Simulation summary

We ran MACE-MPA-0 (machine-learned potential) on GaAlCO (P3m1, #156) (ε_[0001] = +1.2%, uniaxial) (remark: doubtful: it relaxed to a cell whose proportions differ from the given one's by over 8%) and found that its cell volume per atom is 12.4 Å^3/atom. When Na3VSb2Cl2 (Fmm2, #42) is calculated with PET-OMat-S (machine-learned potential), the formation enthalpy is -0.71 eV per atom. When CsCl-type HfCo is calculated with LDA (remark: not the ground state), the DOS near EF (about ±0.2 eV) is 1.009 states/eV per atom, the Fermi velocity averaged over the Fermi surface is 4.382 10⁵ m/s, the GH is 50.87 GPa, the polycrystalline Young's modulus (Hill) is 140.4 GPa, the second-order elastic constant C11 is 257.4 GPa and the second-order elastic constant C12 is 163.0 GPa. When Al5GaP6 (P31m, #157) (under biaxial strain of +1.6% in the (0001) plane, other dimensions fixed) is calculated with PET-MAD-S 1.6 (machine-learned potential), the elastic strain energy is 6.505 meV/atom and the avg. in-plane stress (+ = tension) is 3.080 GPa.